r2SCAN predicts that Mg3Zr in Pm-3m has a magnetic moment per atom of 0.00 μB/atom. r2SCAN+rVV10 gives I6NbRu in F222 (remark: the magnetic order is undecided) a magnetic moment per atom of 0.17 μB/atom. r2SCAN predicts that Mn2RhSb3 in P6_322 has a magnetic moment per atom of 0.00 μB/atom. rev-vdW-DF2 predicts that AsF6NS2 in C2/m has a magnetic moment per atom of 0.00 μB/atom. r2SCAN+D4 predicts that Cl6O7 in C2 has a magnetic moment per atom of 0.00 μB/atom. r2SCAN predicts that BaCeO3 in R-3 has a magnetic moment per atom of 0.00 μB/atom. r2SCAN gives B4MnU in Cmmm a magnetic moment per atom of 0.00 μB/atom. r2SCAN+U+rVV10 predicts that NaVWCl6 in P-31c has a magnetic moment per atom of 0.00 μB/atom. r2SCAN+D4 gives ordered Ge2I0.5Cl0.5 in P3m1 a magnetic moment per atom of 0.00 μB/atom. r2SCAN+rVV10 gives Bi4Mg5Sr in P-3m1 a magnetic moment per atom of 0.00 μB/atom. r2SCAN gives As4Fe3Mn in Pm (remark: the magnetic order is undecided) a magnetic moment per atom of 0.13 μB/atom. r2SCAN+rVV10 predicts that Al10Ba4Sn13 in I-43m has a magnetic moment per atom of 0.00 μB/atom.